DFT results

With BLYP, we obtain for Sr2BiSbO2S3 (space group #8) a calculated E_gap of 1.33 eV.
Calculations on KAg3ZrSe2S2 (space group #35) with GW (G0W0@HSE06) yield a calculated E_gap of 2.52 eV.
Calculations on CaNi2In2(010) (space group #12) (7.9 Å film) with HSE12s yield a calculated E_gap of 0.00 eV.
With r2SCAN meta-GGA, we obtain for Co11Si5 (space group Pm-3m) a calculated E_gap of 0.00 eV.
Calculations on Co3PdNi3(100) (space group #107) (6.3 Å film) with DFT (PBEsol) yield a calculated E_gap of 0.00 eV.
Calculations on rutile molybdenum(IV) oxide(110) (3.5 Å film) with HSE06 hybrid DFT yield a calculated E_gap of 0.00 eV.
With HSE06 hybrid DFT, we obtain for K2Mg2Si2O7(10-10) (space group #162) (4.4 Å film) a calculated E_gap of 4.17 eV.
Calculations on Ag4In (space group #166) with DFT-LDA yield a calculated E_gap of 0.00 eV.
With HSE03, we obtain for Ag6TeO6 (space group R-3) a calculated E_gap of 0.96 eV.
With MS-B86bl, we obtain for TaNiSi(11-20) (space group #166) (7.7 Å film) a calculated E_gap of 0.00 eV.
With HISS, we obtain for Sc5Bi4Te (space group I4/m) a calculated E_gap of 0.00 eV.
Calculations on a sheet of SnGeO3 (space group R-3) (1 layer) with DFT-LDA yield a calculated E_gap of 3.67 eV.
Calculations on V2RhGa(100) (space group #139) (4.1 Å film) with DFT (PBEsol) yield a calculated E_gap of 0.00 eV.
Calculations on Sc3Ir2In3(10-10) (space group #189) (6.4 Å film) with r2SCAN+D3(BJ)-ATM+SOC yield a calculated E_gap of 0.00 eV.
With WC, we obtain for CuHg2AlSe4 (space group #82) a calculated E_gap of 0.00 eV.
With DFT (PBEsol), we obtain for Pt2Cu(0001) (space group #166) (13.2 Å film) a calculated E_gap of 0.00 eV.